{"formula": "O4SbSc", "sg": "P21/c, No. 14", "case": "(001) surface, 7.9 Å film", "xc": "hybrid DFT (HSE06)", "surface formation energy [J/m²]": 1.5}
{"formula": "Pt2TiZn2", "sg": "C2/m, No. 12", "xc": "DFT (PBEsol)", "lowest zone-centre optic mode frequency (negative when imaginary) [cm-1]": 106.0}
{"formula": "InPtZr", "sg": "F-43m, No. 216", "case": "(110) surface, 4.5 Å film", "xc": "hybrid DFT (HSE06)", "calculated bandgap energy [eV]": 0.0}
{"formula": "GeNiV", "sg": "P21/m, No. 11", "case": "(010) surface, 8.1 Å film", "xc": "HSEsol+SOC", "near-Fermi-level density of states (DOS, window half-width ≈ 0.2 eV) [states/eV per atom]": 0.517}
{"formula": "In2Te3Zr", "sg": "C2/m, No. 12", "case": "(010) surface, 12.8 Å film", "xc": "DFT-LDA", "surface formation energy [J/m²]": 0.7}
{"formula": "CaS5Sn2", "sg": "Pmmn, No. 59", "case": "sheet, 3 layers", "xc": "DFT-LDA", "calculated smallest valence-to-conduction band gap at the same k-point [eV]": 1.110}
{"formula": "Y2NiZnO6", "sg": "R-3", "case": "Al substituting for Zn, 1 in 4", "xc": "PBEsol+SOC", "net μ_spin per cell [μ_B]": 1, "maximum site-projected spin moment [μ_B]": 0.243, "maximum on-site orbital magnetic moment (absolute value) [μ_B]": 0.018}
{"formula": "TiMo3", "sg": "Cmmm", "case": "(100) surface, 9.4 Å film", "xc": "hybrid DFT (HSE06)", "near-Fermi-level density of states (DOS, window half-width ≈ 0.2 eV) [states/eV per atom]": 0.646}